## Au4As5P (Cm)
DFT-r2SCAN results
mean P–neighbor distance (3 nearest neighbors): 2.357 Å
mean As–neighbor distance (3 nearest neighbors): 2.424 Å